r²SCAN gives a (010)-cut slab of Y2CuTe (film thickness ~11 Å, plane indexed on the ordered lattice, Se replacing the outermost Te atoms) a DOS near E_F (about ±0.2 eV) of 0.641 states/eV per atom. r²SCAN predicts that a neutral Si-on-Ge antisite (site 2 of 2) in ZrGe2Si3N8 in Cc (28-atom cell) has a calculated maximum bandgap in the neighbourhood of the Fermi energy of 3.455 eV and a calculated electronic gap between occupied and empty levels of 3.455 eV.